Computed values

At the r2SCAN+U level, Ra2NdFeO5 (P21/c) (remark: 4f moments left out) shows a largest atomic moment of 3.73 μB, a magnetisation of 0.00 T and a lead of parallel spins over the best other order of -3 meV per magnetic atom.